Calculated properties

crystal & space group & system & method & result \\
\hline
SnHfO$_3$ & R3m & initial space group R3c & RPA@r2SCAN & ΔE (vs. R3m phase) -0.03 meV per atom \\
Hg$_4$Ag$_3$ & I4/mmm & - & r2SCAN meta-GGA & volumetric mass density 13.00 g cm⁻³; ⟨d$_{NN}$⟩ 2.979 Å; lattice parameter a 3.078 Å; lattice parameter c 30.36 Å; mean Hg-site bond distance (CN = 12) 3.128 Å \\